Calculated properties

Crystal; Space group; Case; Theory; Mean atomic volume [Å³/atom]
Sn2CN4; Aea2; +2.4% axial strain in the [001] direction; DFT (r2SCAN); 19.4